DFT results

Crystal; Case; Functional; Remark; Quadrupolar coupling constant of ⁹¹Zr [MHz]
monoclinic zirconium oxide; H_i–H_i center, charge -1, spin 1/2, about C1 symmetry, nucleus: Zr with 7 O at 2.05 to 2.28 Å, 5.72 Å from the atom with the most spin; PBEsol on HSE06 geometries; "not checked against measurements; this charge is never the stable one"; -23.4